## Al(111) with one in four surface atoms substituted by Mn
PBEsol results
remark: the added element's arrangement is assumed
d-band center of surface-layer Mn relative to the Fermi level: -0.47 eV